r2SCAN+D3(BJ) run on Br6 Cd2 Sn1 [C2/m, No. 12], Al at the Cd position, 1 in every 8 substituted (remark: doubtful: a missing or small moment may come from starting with too little spin, or none) finished: substitutional energy = 1.32 eV
hybrid DFT (HSE06) run on CdZn3STe3 [Pm], neutral Cd vacancy (next to 1 S and 3 Te), 32-atom cell finished: theoretical largest energy gap near the Fermi level = 1.625 eV, theoretical HOMO-LUMO gap = 0.000 eV
TM run on Ag1 Ga1 La1 Sc1 [F-43m, No. 216] (remark: doubtful: it includes the strain energy of another functional's geometry) finished: heat of formation = -0.36 eV per atom
PET-MAD-S 1.6 (machine-learned potential) run on SnGe3 [R3m], (11-20) surface, 8.3 Å film, hydrogen-capped finished: surface energy referenced to the bulk and molecular H2 = 0.428 J m⁻²